DFT results

1. Cs2PbAs2S6 (P-3m1): r²SCAN+rVV10 modulus of the sulfur nuclear quadrupole coupling e²Qq/h 26.9 MHz, S NQR frequency ν_NQR (highest line) 15.1 MHz
2. Ta2RhAu (P4/mmm): r2SCAN intraband plasma frequency 6.12 eV, vF,rms 5.32 ×10⁵ m/s, electrical resistivity times electron MFP 7.45 ×10⁻¹⁶ Ω m², minimum unscreened plasma frequency 5.09 eV, plasma frequency along the direction where it is highest 6.58 eV, ρ × λ (best axis) 6.36 ×10⁻¹⁶ Ω m²